Calculated properties

Formula, System, Method, Remark, min. O-Zn bond distance [Å], O-Zn bond length (max) [Å], O(surface)-Zn(adsorbate) bond distance [Å]
"hydroxylated wurtzite ZnO(0001), with 5.6 bridging OH per nm²", "surface O atom (bonded to 2 Zn, and to Zn of the adsorbate; 0.3 Å above the adsorbate-free surface's top heavy atom) beside the adsorbed product of the step O-ZnEt* + OH → O-Zn(OH)* + Et (earlier: ZnEt2 binds at O-H and loses Et as C2H6), coverage 0.92 per nm²", r2SCAN+rVV10, the slab has an unscreened polarization field; the product may have lower forms, 1.97, 2.13, 1.82